Calculated properties

an O vacancy near the interface of amorphous La2O3 on amorphous HfO2 (3.5 Å into the amorphous La2O3 from interface 1, at a site bonded to 4 La) was studied in hybrid DFT (HSE06) (remark: one site in one model; a metastable level; the glass itself may hold the carrier; a lower electronic state wasn't relaxed; includes a wider rearrangement of the stack; not converged with the cell's size; this method missed its lab check; includes rebonding), where its vertical level above valence band of amorphous La2O3 (charge -2 to -1) equals 4.00 eV, its relaxation energy after the vertical transition (charge -2 to -1) equals 0.32 eV and its mass-weighted displacement ΔQ between the charge states (-1/-2) equals 14.9 amu^½ Å.
an O vacancy near the interface of amorphous La2O3 on amorphous SiO2 (3.3 Å into the amorphous SiO2 from interface 1, at a site bonded to 2 Si) was studied in hybrid DFT (HSE06) (remark: one site in one model; a metastable level; not converged with the cell's size; this method missed its lab check; includes rebonding), where its vertical level above valence band of amorphous La2O3 (charge -1 to -2) equals 4.78 eV, its relaxation energy after the vertical transition (charge -1 to -2) equals 1.36 eV, its vertical level above valence band of amorphous La2O3 (charge -2 to -1) equals 2.08 eV, its relaxation energy after the vertical transition (charge -2 to -1) equals 1.33 eV and its mass-weighted displacement ΔQ between the charge states (-1/-2) equals 4.3 amu^½ Å.